[rev-vdW-DF2] Sb_Ni in FM Ni(111) (site depth 4.0 Å): height of the antimony atom over the uppermost atoms of the pristine surface = -3.95 Å, Δr(Sb) relative to the lattice site = 0.07 Å, Sb–Ni nearest-neighbour distance = 2.52 Å, Bader charge on Sb = 0.48 e, magnetic moment change of the slab = -3.0 Bohr magnetons, maximum host-atom displacement Δr_max = 0.16 Å